1. trigonal BaMg2Sb2 (space group P-3m1, No. 164): DFT-LDA electron effective mass m* 0.31 m_0
2. trigonal PbAs2O6 (space group P-31m, No. 162), on the lattice of HgAs2O6: HSE06@PBE calculated E_g 2.87 eV